Computed values

Eu₂SiO₄ (space group C2/m, No. 12) | DFT-PBEsol | f-electron excitation energy to the unoccupied bands in the Hubbard-I approximation 2.2 eV